Relaxed structures from a DFT study of B on Si's site next to B on Si's site in Si2N2O (Cmc21)

They can include metastable forms and reference structures, such as a clean host or a free molecule. Learned potentials proposed many of the starting structures, and made any amorphous part.

A periodic cell (B2N64O32Si62, charge -1, net moment 1 μB), relaxed in HSE06:
160
Lattice="-4.4433 -8.2584 -9.7141 4.4433 8.2584 -9.7141 13.33 2.7528 0" pbc="T T T"
N 1.965 -0.687 -17.763
N 6.394 2.075 -17.761
N 11.383 2.08 -17.761
O 8.883 1.14 -17.221
O 13.342 3.889 -17.248
Si 1.585 0.819 -17.007
Si 7.303 0.813 -17.019
Si 10.463 0.845 -16.984
Si 11.769 3.582 -16.997
N 2.479 -2.08 -15.324
N 1.952 0.667 -15.335
N 6.902 0.671 -15.345
N 10.84 0.726 -15.308
N 2.458 3.427 -15.334
N 6.419 3.427 -15.327
N 11.397 3.461 -15.325
O -0.016 -1.135 -14.785
O 8.891 -1.109 -14.794
O 4.418 1.642 -14.768
O 8.917 4.334 -14.677
Si 1.559 -0.831 -14.561
Si 7.307 -0.827 -14.585
Si 10.467 -0.785 -14.563
Si 2.83 1.926 -14.555
Si 6.005 1.925 -14.568
Si 11.752 1.982 -14.507
Si 7.328 4.666 -14.54
Si 10.493 4.68 -14.526
N 2.491 -3.44 -12.897
N 6.432 -3.429 -12.914
N 1.92 -0.675 -12.887
N 6.918 -0.676 -12.912
N 10.87 -0.619 -12.901
N 2.385 2.072 -12.898
N 6.393 2.076 -12.899
N 11.339 2.21 -12.857
N 6.92 4.831 -12.884
N 15.287 7.587 -12.909
N 10.96 4.84 -12.803
O 0.008 -4.371 -12.376
O 4.437 -1.63 -12.389
O 8.874 1.137 -12.379
O 4.418 3.842 -12.381
O 13.178 3.84 -12.371
O 9.067 6.429 -12.376
Si 6.016 -1.93 -12.152
Si 1.581 -4.7 -12.144
Si -1.575 -4.645 -12.147
Si 2.854 -1.918 -12.144
Si 1.423 0.829 -12.137
Si 7.305 0.828 -12.144
Si 10.468 0.909 -12.147
B 11.772 3.54 -12.104
Si 2.833 3.566 -12.144
Si 6.003 3.583 -12.134
Si 7.481 6.306 -12.131
B 10.508 6.307 -12.096
N 11.405 3.441 -10.6
N 10.822 6.198 -10.584
N -1.959 -4.812 -10.478
N 1.962 -4.824 -10.473
N 6.957 -4.824 -10.478
N 2.497 -2.066 -10.468
N 6.399 -2.074 -10.479
N 1.899 0.691 -10.471
N 6.915 0.677 -10.472
N 10.831 0.698 -10.481
N 2.472 3.44 -10.467
N 6.383 3.436 -10.46
N 7.002 6.189 -10.468
N 11.368 8.939 -10.468
N 15.276 8.949 -10.477
O 0 -6.622 -9.955
O 4.454 -3.895 -9.95
O 8.884 -1.129 -9.95
O 8.906 4.322 -9.961
O 4.464 7.104 -9.955
O -0.003 -1.168 -9.938
O 4.422 1.61 -9.947
O 13.318 7.131 -9.946
Si 11.752 1.974 -9.78
Si 10.501 4.688 -9.836
Si 11.718 7.4 -9.769
Si -1.573 -6.318 -9.719
Si 1.579 -6.333 -9.72
Si 2.876 -3.577 -9.719
Si 6.03 -3.582 -9.72
Si 1.561 -0.825 -9.712
Si 7.309 -0.824 -9.712
Si 10.461 -0.803 -9.727
Si 2.841 1.926 -9.722
Si 5.999 1.924 -9.708
Si 7.348 4.667 -9.715
Si 6.047 7.418 -9.728
Si 14.885 7.444 -9.71
Si 16.216 10.18 -9.719
N 10.844 -0.672 -8.054
N 11.36 2.094 -8.092
N 10.869 4.836 -8.122
N 11.364 7.575 -8.077
N -1.949 -6.182 -8.046
N 2.496 -3.436 -8.045
N 6.409 -3.435 -8.048
N 1.967 -0.681 -8.041
N 6.937 -0.689 -8.036
N 2.484 2.08 -8.041
N 6.389 2.056 -8.033
N 6.942 4.814 -8.042
N 15.286 7.596 -8.038
O 0.001 -4.363 -7.494
O 4.456 -1.628 -7.514
O 8.883 1.135 -7.491
O 4.447 3.891 -7.509
O 13.337 3.879 -7.523
O 8.89 6.627 -7.506
Si -1.58 -4.674 -7.284
Si 1.58 -4.68 -7.282
Si 2.879 -1.932 -7.284
Si 6.031 -1.94 -7.273
Si 1.579 0.824 -7.281
Si 7.309 0.81 -7.259
Si 10.472 0.843 -7.307
Si 2.866 3.589 -7.286
Si 6.023 3.57 -7.281
Si 11.751 3.589 -7.33
Si 7.316 6.322 -7.283
Si 10.474 6.314 -7.326
N 2.517 -2.09 -5.611
N 6.401 -2.094 -5.601
N 1.964 0.678 -5.609
N 6.908 0.651 -5.59
N 10.872 0.677 -5.636
N 6.413 3.419 -5.61
N 11.385 3.424 -5.645
N 2.478 3.454 -5.614
N 10.866 6.169 -5.646
O 8.865 -1.112 -5.069
O 4.432 1.638 -5.098
O 8.899 4.375 -5.085
O 0.036 -1.133 -5.014
Si 10.445 -0.818 -4.863
Si 2.86 1.948 -4.857
Si 11.774 1.925 -4.863
Si 7.319 4.674 -4.853
Si 10.481 4.673 -4.874
Si 7.276 -0.854 -4.789
Si 1.627 -0.833 -4.83
Si 6.01 1.916 -4.848
N 2.111 -0.676 -3.182
N 6.384 2.038 -3.178
N 2.474 2.105 -3.189
N 11.337 2.078 -3.201
N 6.873 -0.802 -3.125
O 8.847 1.078 -2.68
O 13.362 3.801 -2.689
Si 7.265 0.736 -2.43
Si 1.622 0.808 -2.434
Si 10.43 0.824 -2.436
Si 11.773 3.566 -2.44
N 1.966 0.682 -0.756

A periodic cell (B2N64O32Si62, charge -2), relaxed in HSE06:
160
Lattice="-4.4433 -8.2584 -9.7141 4.4433 8.2584 -9.7141 13.33 2.7528 0" pbc="T T T"
N 1.963 -0.686 -17.766
N 6.398 2.074 -17.764
N 11.378 2.083 -17.76
O 8.884 1.131 -17.225
O 13.332 3.885 -17.243
Si 1.574 0.819 -17.007
Si 7.304 0.807 -17.027
Si 10.467 0.845 -16.983
Si 11.753 3.586 -16.972
N 6.904 0.67 -15.351
N 2.478 -2.079 -15.327
N 1.955 0.668 -15.337
N 10.847 0.72 -15.313
N 2.469 3.428 -15.334
N 6.413 3.429 -15.328
N 11.383 3.462 -15.314
O -0.014 -1.139 -14.795
O 8.892 -1.113 -14.797
O 4.423 1.634 -14.773
O 8.917 4.355 -14.762
Si 1.554 -0.83 -14.561
Si 7.309 -0.826 -14.589
Si 10.47 -0.784 -14.565
Si 2.835 1.924 -14.555
Si 6.009 1.927 -14.572
Si 7.35 4.667 -14.552
Si 11.75 1.993 -14.502
Si 10.501 4.685 -14.426
N 2.491 -3.439 -12.899
N 6.433 -3.429 -12.918
N 1.933 -0.673 -12.893
N 6.918 -0.677 -12.916
N 10.866 -0.624 -12.903
N 2.401 2.069 -12.897
N 6.395 2.074 -12.902
N 11.348 2.203 -12.863
N 6.938 4.83 -12.891
N 15.289 7.589 -12.912
N 10.921 4.826 -12.79
O 0.007 -4.371 -12.374
O 4.441 -1.635 -12.389
O 8.877 1.127 -12.376
O 4.425 3.85 -12.383
O 13.193 3.826 -12.356
O 9.067 6.501 -12.371
Si 6.02 -1.931 -12.154
Si 10.482 0.921 -12.156
Si 1.582 -4.701 -12.147
Si -1.577 -4.645 -12.15
Si 2.856 -1.917 -12.148
Si 1.415 0.83 -12.137
Si 7.31 0.827 -12.145
Si 2.839 3.567 -12.149
Si 6.015 3.59 -12.143
B 11.72 3.635 -12.141
B 10.541 6.208 -12.135
Si 7.504 6.313 -12.139
N 11.41 3.447 -10.597
N 10.828 6.184 -10.588
N -1.962 -4.813 -10.481
N 1.962 -4.823 -10.475
N 6.954 -4.822 -10.48
N 2.502 -2.066 -10.47
N 6.403 -2.075 -10.481
N 1.913 0.687 -10.472
N 6.914 0.674 -10.473
N 10.836 0.699 -10.486
N 2.476 3.442 -10.47
N 6.385 3.436 -10.465
N 6.996 6.187 -10.474
N 11.367 8.939 -10.473
N 15.282 8.95 -10.479
O -0.001 -6.616 -9.951
O 4.454 -3.894 -9.952
O 4.462 7.11 -9.954
O 0.004 -1.176 -9.936
O 8.884 -1.127 -9.946
O 4.426 1.614 -9.943
O 8.901 4.318 -9.945
O 13.32 7.139 -9.946
Si 11.758 1.987 -9.797
Si 10.501 4.682 -9.85
Si 11.709 7.389 -9.786
Si -1.576 -6.318 -9.721
Si 1.583 -6.336 -9.725
Si 2.877 -3.577 -9.721
Si 6.031 -3.58 -9.714
Si 1.564 -0.824 -9.715
Si 7.307 -0.825 -9.706
Si 10.463 -0.798 -9.732
Si 2.843 1.926 -9.725
Si 6.005 1.926 -9.71
Si 7.348 4.67 -9.719
Si 6.049 7.416 -9.733
Si 14.885 7.445 -9.713
Si 16.214 10.184 -9.715
N 10.848 -0.674 -8.058
N 11.367 2.09 -8.098
N 10.86 4.831 -8.12
N 11.362 7.572 -8.085
N -1.957 -6.183 -8.049
N 2.492 -3.435 -8.049
N 6.408 -3.434 -8.048
N 1.968 -0.681 -8.042
N 6.93 -0.694 -8.033
N 2.483 2.08 -8.043
N 6.396 2.055 -8.035
N 6.935 4.816 -8.045
N 15.291 7.595 -8.042
O 0.002 -4.372 -7.504
O 4.453 -1.628 -7.52
O 8.886 1.129 -7.5
O 4.448 3.885 -7.51
O 13.336 3.881 -7.52
O 8.887 6.629 -7.505
Si -1.58 -4.676 -7.287
Si 1.582 -4.682 -7.283
Si 2.879 -1.933 -7.284
Si 1.578 0.822 -7.283
Si 7.312 0.803 -7.257
Si 10.476 0.843 -7.314
Si 2.866 3.588 -7.287
Si 6.025 3.568 -7.283
Si 11.747 3.588 -7.338
Si 7.313 6.323 -7.285
Si 10.472 6.311 -7.334
Si 6.027 -1.948 -7.249
N 2.503 -2.089 -5.617
N 6.397 -2.097 -5.591
N 6.917 0.649 -5.591
N 1.965 0.679 -5.612
N 10.875 0.677 -5.641
N 6.414 3.418 -5.613
N 11.381 3.425 -5.649
N 2.478 3.451 -5.616
N 10.865 6.171 -5.65
O 8.875 -1.11 -5.093
O 4.436 1.64 -5.103
O 8.898 4.377 -5.085
O 0.031 -1.125 -5.022
Si 10.446 -0.819 -4.867
Si 2.863 1.945 -4.86
Si 6.018 1.908 -4.85
Si 11.771 1.927 -4.868
Si 7.317 4.676 -4.855
Si 10.481 4.675 -4.879
Si 7.282 -0.873 -4.781
Si 1.624 -0.835 -4.832
N 2.095 -0.68 -3.184
N 6.387 2.044 -3.181
N 2.476 2.102 -3.191
N 11.34 2.078 -3.204
N 6.895 -0.795 -3.128
O 8.849 1.098 -2.671
O 13.36 3.81 -2.686
Si 7.262 0.725 -2.44
Si 1.622 0.805 -2.438
Si 10.427 0.826 -2.437
Si 11.772 3.566 -2.441
N 1.967 0.681 -0.76

A periodic cell (B2N64O32Si62, charge -1, net moment 1 μB), relaxed in DD-r2SCAN (31.1% exact exchange):
160
Lattice="-4.4162 -8.2106 -9.6588 4.4162 8.2106 -9.6588 13.2486 2.7369 0" pbc="T T T"
N 1.945 -0.684 -17.66
N 6.346 2.063 -17.657
N 11.315 2.067 -17.658
O 13.258 3.871 -17.153
O 8.826 1.138 -17.126
Si 1.572 0.816 -16.91
Si 7.256 0.811 -16.921
Si 10.396 0.842 -16.887
Si 11.696 3.563 -16.9
N 6.862 0.67 -15.256
N 2.466 -2.065 -15.235
N 1.933 0.666 -15.246
N 10.767 0.724 -15.219
N 2.445 3.41 -15.244
N 6.372 3.411 -15.237
N 11.33 3.443 -15.237
O -0.018 -1.13 -14.705
O 8.834 -1.103 -14.713
O 4.388 1.632 -14.686
O 8.859 4.308 -14.593
Si 1.546 -0.826 -14.478
Si 7.26 -0.821 -14.501
Si 10.399 -0.781 -14.48
Si 2.811 1.915 -14.471
Si 5.965 1.914 -14.484
Si 7.28 4.64 -14.457
Si 11.679 1.97 -14.424
Si 10.424 4.654 -14.448
N 2.478 -3.42 -12.821
N 6.385 -3.409 -12.839
N 1.901 -0.672 -12.812
N 6.878 -0.673 -12.837
N 10.793 -0.618 -12.826
N 2.373 2.059 -12.822
N 6.346 2.064 -12.823
N 11.274 2.189 -12.783
N 6.878 4.803 -12.808
N 15.184 7.543 -12.833
N 10.883 4.81 -12.732
O 0.004 -4.341 -12.308
O 4.407 -1.617 -12.322
O 8.817 1.134 -12.311
O 4.387 3.823 -12.314
O 13.097 3.823 -12.304
O 9.006 6.4 -12.306
Si 1.567 -4.669 -12.074
Si -1.568 -4.617 -12.077
Si 2.835 -1.905 -12.075
Si 5.976 -1.916 -12.083
Si 1.412 0.826 -12.067
Si 7.258 0.825 -12.075
Si 10.4 0.903 -12.077
Si 2.812 3.548 -12.075
Si 5.962 3.565 -12.064
Si 7.431 6.273 -12.061
B 11.701 3.515 -12.032
B 10.438 6.279 -12.025
N 11.337 3.422 -10.533
N 10.749 6.166 -10.519
N -1.944 -4.781 -10.415
N 1.941 -4.792 -10.411
N 6.917 -4.792 -10.417
N 2.486 -2.05 -10.406
N 6.351 -2.059 -10.417
N 1.879 0.69 -10.408
N 6.875 0.677 -10.41
N 10.756 0.696 -10.419
N 2.459 3.424 -10.405
N 6.335 3.419 -10.398
N 6.96 6.157 -10.405
N 11.301 8.892 -10.407
N 15.174 8.9 -10.416
O -0.003 -6.585 -9.902
O 4.424 -3.874 -9.897
O -0.005 -1.164 -9.885
O 8.826 -1.124 -9.897
O 4.391 1.6 -9.893
O 8.849 4.297 -9.91
O 4.434 7.061 -9.902
O 13.234 7.089 -9.893
Si 10.433 4.66 -9.779
Si -1.566 -6.281 -9.663
Si 1.566 -6.295 -9.664
Si 2.857 -3.556 -9.663
Si 5.989 -3.561 -9.664
Si 1.548 -0.82 -9.656
Si 7.262 -0.819 -9.657
Si 10.393 -0.799 -9.671
Si 2.821 1.916 -9.666
Si 5.959 1.913 -9.652
Si 11.679 1.961 -9.723
Si 7.301 4.64 -9.659
Si 6.006 7.376 -9.672
Si 11.645 7.359 -9.712
Si 14.791 7.402 -9.654
Si 16.115 10.122 -9.664
N 10.793 4.806 -8.073
N -1.934 -6.147 -7.998
N 2.484 -3.416 -7.997
N 6.362 -3.416 -8
N 1.947 -0.678 -7.992
N 6.897 -0.685 -7.989
N 10.769 -0.67 -8.006
N 6.342 2.044 -7.985
N 2.471 2.067 -7.993
N 11.295 2.079 -8.042
N 6.903 4.785 -7.994
N 11.298 7.531 -8.029
N 15.185 7.551 -7.99
O -0.002 -4.333 -7.454
O 4.426 -1.614 -7.475
O 8.826 1.133 -7.452
O 4.417 3.873 -7.47
O 13.253 3.861 -7.483
O 8.833 6.593 -7.467
Si 10.404 0.839 -7.265
Si 11.677 3.569 -7.288
Si 10.406 6.28 -7.284
Si 1.566 -4.65 -7.24
Si -1.573 -4.645 -7.242
Si 2.86 -1.919 -7.243
Si 5.991 -1.925 -7.232
Si 1.565 0.821 -7.239
Si 7.263 0.808 -7.218
Si 2.847 3.57 -7.244
Si 5.982 3.552 -7.239
Si 7.27 6.287 -7.241
N 2.504 -2.074 -5.577
N 6.354 -2.078 -5.568
N 1.944 0.678 -5.575
N 6.867 0.651 -5.556
N 10.797 0.676 -5.602
N 2.465 3.438 -5.58
N 6.366 3.403 -5.576
N 11.317 3.407 -5.61
N 10.792 6.137 -5.612
O 4.402 1.628 -5.072
O 8.842 4.348 -5.058
O 0.033 -1.127 -4.988
O 8.808 -1.107 -5.044
Si 1.614 -0.828 -4.802
Si 7.23 -0.848 -4.762
Si 10.377 -0.813 -4.834
Si 2.84 1.937 -4.829
Si 5.97 1.906 -4.82
Si 11.7 1.914 -4.835
Si 7.273 4.648 -4.824
Si 10.414 4.647 -4.846
N 2.089 -0.672 -3.162
N 6.336 2.028 -3.158
N 2.461 2.092 -3.168
N 11.27 2.065 -3.181
N 6.835 -0.793 -3.107
O 8.789 1.078 -2.668
O 13.277 3.782 -2.677
Si 7.218 0.737 -2.416
Si 1.608 0.806 -2.419
Si 10.361 0.822 -2.422
Si 11.699 3.547 -2.426
N 1.945 0.681 -0.75

A periodic cell (B2N64O32Si62, charge -2), relaxed in DD-r2SCAN (31.1% exact exchange):
160
Lattice="-4.4162 -8.2106 -9.6588 4.4162 8.2106 -9.6588 13.2486 2.7369 0" pbc="T T T"
N 1.942 -0.682 -17.661
N 6.35 2.062 -17.659
N 11.311 2.071 -17.655
O 8.827 1.128 -17.128
O 13.247 3.866 -17.145
Si 1.561 0.816 -16.908
Si 7.257 0.806 -16.927
Si 10.399 0.842 -16.884
Si 11.679 3.567 -16.873
N 6.864 0.67 -15.259
N 2.464 -2.064 -15.236
N 1.935 0.667 -15.246
N 10.774 0.718 -15.222
N 2.455 3.411 -15.243
N 6.365 3.413 -15.237
N 11.314 3.445 -15.224
O -0.017 -1.132 -14.712
O 8.835 -1.106 -14.714
O 4.393 1.625 -14.69
O 8.859 4.329 -14.678
Si 1.541 -0.824 -14.476
Si 7.261 -0.82 -14.503
Si 10.402 -0.778 -14.48
Si 2.815 1.913 -14.47
Si 5.968 1.917 -14.486
Si 7.302 4.641 -14.467
Si 11.676 1.982 -14.418
Si 10.432 4.659 -14.343
N 2.477 -3.419 -12.822
N 6.386 -3.409 -12.841
N 1.914 -0.67 -12.816
N 6.877 -0.673 -12.839
N 10.791 -0.622 -12.825
N 2.388 2.058 -12.82
N 6.348 2.063 -12.824
N 11.28 2.185 -12.787
N 6.896 4.803 -12.814
N 15.185 7.546 -12.834
N 10.846 4.798 -12.716
O 0.004 -4.341 -12.304
O 4.411 -1.622 -12.32
O 8.819 1.123 -12.306
O 4.394 3.832 -12.314
O 13.111 3.809 -12.287
O 9.007 6.469 -12.302
Si 1.568 -4.671 -12.075
Si -1.57 -4.616 -12.078
Si 2.836 -1.903 -12.076
Si 5.98 -1.917 -12.082
Si 1.406 0.827 -12.066
Si 7.262 0.825 -12.074
Si 10.412 0.917 -12.084
Si 2.818 3.549 -12.077
Si 5.973 3.572 -12.071
B 11.647 3.617 -12.069
B 10.472 6.176 -12.064
Si 7.453 6.28 -12.068
N 11.343 3.43 -10.528
N 10.754 6.152 -10.52
N -1.949 -4.782 -10.417
N 1.942 -4.792 -10.411
N 6.914 -4.791 -10.417
N 2.489 -2.05 -10.407
N 6.355 -2.06 -10.418
N 1.894 0.686 -10.408
N 6.873 0.674 -10.41
N 10.761 0.698 -10.421
N 2.462 3.425 -10.407
N 6.337 3.419 -10.402
N 6.954 6.155 -10.41
N 11.3 8.892 -10.409
N 15.181 8.901 -10.416
O -0.005 -6.578 -9.895
O 4.424 -3.872 -9.896
O 0.001 -1.171 -9.881
O 8.826 -1.121 -9.891
O 4.396 1.605 -9.888
O 8.843 4.293 -9.891
O 4.432 7.068 -9.899
O 13.235 7.098 -9.89
Si 10.433 4.655 -9.79
Si -1.569 -6.28 -9.663
Si 1.569 -6.298 -9.667
Si 2.857 -3.555 -9.663
Si 5.99 -3.559 -9.656
Si 1.551 -0.819 -9.658
Si 10.394 -0.793 -9.674
Si 2.823 1.916 -9.667
Si 5.964 1.916 -9.652
Si 11.685 1.974 -9.738
Si 7.3 4.643 -9.661
Si 11.636 7.349 -9.728
Si 6.008 7.374 -9.675
Si 14.79 7.403 -9.655
Si 16.113 10.127 -9.658
Si 7.26 -0.82 -9.649
N 10.784 4.803 -8.069
N -1.944 -6.148 -7.999
N 2.479 -3.415 -8
N 6.361 -3.414 -7.998
N 1.947 -0.677 -7.993
N 6.89 -0.69 -7.984
N 10.773 -0.67 -8.008
N 6.349 2.043 -7.986
N 2.469 2.068 -7.994
N 11.3 2.077 -8.047
N 6.895 4.788 -7.995
N 11.294 7.529 -8.035
N 15.19 7.552 -7.992
O -0.002 -4.343 -7.462
O 4.423 -1.614 -7.479
O 8.828 1.127 -7.458
O 4.418 3.866 -7.468
O 13.251 3.863 -7.478
O 8.829 6.595 -7.462
Si 10.408 0.84 -7.27
Si 11.672 3.569 -7.294
Si 10.404 6.277 -7.29
Si 1.568 -4.652 -7.239
Si -1.573 -4.647 -7.243
Si 2.859 -1.919 -7.241
Si 5.986 -1.934 -7.206
Si 1.564 0.821 -7.24
Si 7.264 0.801 -7.214
Si 5.985 3.549 -7.239
Si 2.846 3.57 -7.243
Si 7.266 6.289 -7.241
N 2.489 -2.073 -5.581
N 6.35 -2.081 -5.557
N 6.876 0.649 -5.555
N 1.944 0.678 -5.576
N 10.8 0.677 -5.605
N 2.464 3.435 -5.581
N 6.367 3.401 -5.577
N 11.313 3.408 -5.613
N 10.79 6.139 -5.614
O 8.817 -1.105 -5.066
O 4.405 1.63 -5.075
O 8.84 4.352 -5.056
O 0.028 -1.119 -4.994
Si 7.235 -0.866 -4.753
Si 1.61 -0.829 -4.802
Si 10.378 -0.813 -4.837
Si 2.843 1.935 -4.83
Si 5.977 1.898 -4.82
Si 11.696 1.917 -4.837
Si 7.27 4.649 -4.825
Si 10.414 4.649 -4.849
N 2.073 -0.676 -3.162
N 6.339 2.033 -3.159
N 2.463 2.09 -3.169
N 11.272 2.066 -3.182
N 6.857 -0.786 -3.108
O 8.792 1.098 -2.656
O 13.276 3.792 -2.672
Si 7.216 0.726 -2.424
Si 1.608 0.803 -2.422
Si 10.359 0.824 -2.42
Si 11.698 3.548 -2.425
N 1.946 0.681 -0.752

A periodic cell (B2N64O32Si62, charge -1, net moment 1 μB), relaxed in r2SCAN:
160
Lattice="-4.4423 -8.2515 -9.7119 4.4423 8.2515 -9.7119 13.327 2.7505 0" pbc="T T T"
N 1.948 -0.689 -17.754
N 6.376 2.071 -17.751
N 11.39 2.076 -17.751
O 13.336 3.909 -17.256
O 8.878 1.161 -17.23
Si 1.578 0.823 -17.002
Si 7.301 0.817 -17.013
Si 10.455 0.848 -16.979
Si 11.766 3.584 -16.991
N 2.487 -2.073 -15.316
N 1.935 0.671 -15.327
N 6.91 0.675 -15.336
N 10.822 0.731 -15.3
N 2.467 3.43 -15.325
N 6.404 3.429 -15.318
N 11.405 3.464 -15.317
O -0.02 -1.154 -14.789
O 8.887 -1.127 -14.802
O 4.414 1.623 -14.777
O 8.914 4.31 -14.68
Si 1.553 -0.832 -14.556
Si 7.305 -0.828 -14.579
Si 10.46 -0.785 -14.559
Si 2.828 1.923 -14.55
Si 5.999 1.922 -14.563
Si 11.748 1.98 -14.503
Si 7.327 4.66 -14.535
Si 10.488 4.677 -14.515
N 2.501 -3.44 -12.888
N 6.415 -3.429 -12.906
N 1.907 -0.677 -12.88
N 6.926 -0.679 -12.904
N 10.852 -0.62 -12.893
N 2.394 2.068 -12.89
N 6.374 2.071 -12.89
N 11.341 2.206 -12.851
N 6.923 4.824 -12.876
N 15.266 7.579 -12.901
N 10.952 4.838 -12.798
O 0.006 -4.345 -12.385
O 4.434 -1.609 -12.397
O 8.867 1.156 -12.388
O 4.412 3.859 -12.389
O 13.175 3.852 -12.378
O 9.063 6.435 -12.386
Si 1.575 -4.692 -12.139
Si -1.575 -4.637 -12.142
Si 2.854 -1.914 -12.139
Si 6.01 -1.925 -12.147
Si 1.421 0.832 -12.132
Si 7.302 0.83 -12.14
Si 10.458 0.912 -12.142
B 11.766 3.549 -12.1
Si 2.83 3.567 -12.14
Si 5.995 3.583 -12.13
Si 7.477 6.303 -12.127
B 10.506 6.298 -12.093
N 11.411 3.445 -10.59
N 10.805 6.197 -10.574
N -1.947 -4.802 -10.47
N 1.945 -4.815 -10.465
N 6.965 -4.814 -10.471
N 2.506 -2.059 -10.46
N 6.382 -2.067 -10.471
N 1.885 0.694 -10.462
N 6.923 0.682 -10.464
N 10.811 0.704 -10.474
N 2.481 3.442 -10.459
N 6.365 3.438 -10.452
N 7.008 6.189 -10.459
N 11.376 8.937 -10.461
N 15.257 8.946 -10.469
O -0.003 -6.636 -9.966
O 4.449 -3.91 -9.961
O 8.879 -1.146 -9.961
O 4.418 1.591 -9.956
O 8.9 4.3 -9.971
O 4.46 7.08 -9.965
O 13.313 7.108 -9.957
O -0.006 -1.185 -9.95
Si 11.749 1.972 -9.777
Si 10.492 4.684 -9.83
Si 11.715 7.393 -9.764
Si -1.573 -6.313 -9.715
Si 1.573 -6.329 -9.716
Si 2.875 -3.576 -9.715
Si 6.023 -3.58 -9.716
Si 1.555 -0.826 -9.708
Si 7.307 -0.825 -9.708
Si 10.453 -0.804 -9.724
Si 2.84 1.924 -9.717
Si 5.993 1.921 -9.703
Si 7.345 4.661 -9.711
Si 6.04 7.411 -9.724
Si 14.876 7.437 -9.706
Si 16.212 10.171 -9.715
N 11.37 2.089 -8.085
N 10.848 4.829 -8.113
N 11.372 7.566 -8.069
N -1.938 -6.179 -8.039
N 2.506 -3.436 -8.038
N 6.391 -3.435 -8.041
N 1.949 -0.684 -8.033
N 6.946 -0.691 -8.029
N 10.826 -0.674 -8.048
N 2.494 2.075 -8.033
N 6.372 2.052 -8.025
N 6.951 4.807 -8.034
N 15.267 7.587 -8.031
O -0.001 -4.337 -7.504
O 4.452 -1.603 -7.527
O 8.878 1.156 -7.501
O 4.443 3.91 -7.52
O 13.331 3.899 -7.533
O 8.885 6.645 -7.515
Si -1.58 -4.666 -7.281
Si 1.574 -4.672 -7.278
Si 2.878 -1.927 -7.282
Si 6.023 -1.934 -7.27
Si 1.572 0.827 -7.278
Si 7.308 0.814 -7.257
Si 10.464 0.846 -7.304
Si 2.866 3.59 -7.282
Si 6.016 3.571 -7.278
Si 11.748 3.59 -7.326
Si 7.314 6.321 -7.279
Si 10.465 6.314 -7.322
N 2.528 -2.083 -5.605
N 6.381 -2.086 -5.595
N 1.948 0.683 -5.603
N 6.916 0.656 -5.584
N 10.854 0.681 -5.63
N 6.395 3.421 -5.604
N 11.392 3.426 -5.638
N 2.488 3.457 -5.608
N 10.848 6.169 -5.639
O 8.86 -1.13 -5.082
O 4.428 1.618 -5.109
O 8.894 4.352 -5.095
O 0.034 -1.15 -5.022
Si 10.437 -0.818 -4.86
Si 2.859 1.945 -4.855
Si 11.771 1.922 -4.86
Si 10.474 4.668 -4.871
Si 7.274 -0.855 -4.789
Si 1.623 -0.834 -4.827
Si 6.003 1.913 -4.846
Si 7.317 4.669 -4.85
N 2.098 -0.677 -3.176
N 6.367 2.035 -3.172
N 2.483 2.102 -3.183
N 11.344 2.073 -3.195
N 6.88 -0.801 -3.121
O 8.842 1.1 -2.69
O 13.356 3.817 -2.701
Si 7.264 0.742 -2.427
Si 1.617 0.812 -2.432
Si 10.422 0.827 -2.433
Si 11.77 3.566 -2.438
N 1.95 0.687 -0.751
